the Boltzmann equation for a metal (on r²SCAN's electron-phonon coupling, with PBEsol's spin-orbit correction) gives Al1 Re4 Ti5 (R3̄m) (spin-orbit: if heavy) a phonon-limited resistivity at 300 K of 87.47 μΩ cm, a phonon-limited resistivity at 300 K along the best direction in r2SCAN, with any correction for spin-orbit coupling of 82.92 μΩ cm, a ratio of the highest to the lowest resistivity by direction in r2SCAN, with any correction for spin-orbit coupling of 1.18, a mean free path of electrons at 300 K in r2SCAN, with any correction for spin-orbit coupling of 2.6 nm, a Drude lifetime of the electrons at 300 K in r2SCAN, with any correction for spin-orbit coupling of 9.5 fs and a resistivity at 300 K of a square wire 8 nm wide in r2SCAN, with any correction for spin-orbit coupling of 103.2 μΩ cm.